First-principles data

1. Ni$_2$FeCr in I4/mmm: r2SCAN+SOC magnetic anisotropy constant 0.21 MJ/m³, magnetic anisotropy energy 0.030 meV per magnetic atom
2. Na2Li2B2O5 in Cmcm, at 300 K: r2SCAN lattice thermal conductivity within one 100 nm grain (a) 4.7 W/(m K)
3. Pt$_2$Co in Pnma: r2SCAN resistivity times mean free path along worst axis 16.9 ×10⁻¹⁶ Ω m², spin polarisation of current 37 %
4. Ba4Se3 in R-3m: r2SCAN+rVV10 plasma frequency 1.22 eV, rms Fermi velocity 3.08 ×10⁵ m/s, resistivity times mean free path 104 ×10⁻¹⁶ Ω m², lowest plasma frequency 0.29 eV, highest plasma frequency 1.48 eV, resistivity times mean free path along best axis 71.0 ×10⁻¹⁶ Ω m²
5. Rh$_4$Mn$_3$Ta in P4/mmm: r2SCAN+SOC orbital moments (spins along c, Rh) 0.028 μB, orbital moments (spins along a, Rh) 0.030 μB
6. ordered Mg$_{0.25}$Cd$_{0.75}$O in Pmmm, Cl incorporated on the O sublattice (Cl$_{\mathrm{O}}$), Wyckoff position 2s (0.5, 0, 0.22), growth conditions most favorable for the defect: r2SCAN with HSE06 band edges (remark: further charges may be stable) formation energy with Fermi level at valence band top (charge +1) -0.34 eV, formation energy with Fermi level at valence band top (charge 0) 0.94 eV
7. AlLaSr in Cmcm: r2SCAN net moment 0.00 μB/atom
8. NbBa$_5$N$_4$F$_2$ in Amm2: r2SCAN energy above hull 63 meV/atom, cohesive energy 4.89 eV/atom
9. Sc$_5$YN$_6$ in C2/m, S incorporated on the N sublattice (S$_{\mathrm{N}}$), 4i, frac. coords. 0.26 0 0.74, growth conditions minimizing the defect's E$_{form}$: r2SCAN with HSE06 band edges (remark: further charges may be stable) formation energy with Fermi level at valence band top (charge +1) 0.40 eV
10. ordered Sc$_{0.5}$Al$_{0.5}$N in Pmc2$_1$, Fe incorporated on the Sc sublattice (Fe$_{\mathrm{Sc}}$): r2SCAN with HSE06 band edges transition level below conduction band (-1/-2) 0.14 eV
11. Ni0.5Mg1.5V2O7 in P21/c, random alloy: r2SCAN+U mixing energy 0.1 meV/atom, interaction parameter 0.004 eV per shared site, net spin moment 0.00 μB/atom
12. PdCoTe$_6$ in P$\bar{1}$: r2SCAN nearest neighbours (Co–Te) 2.54 Å, nearest neighbours (Pd–Te) 2.71 Å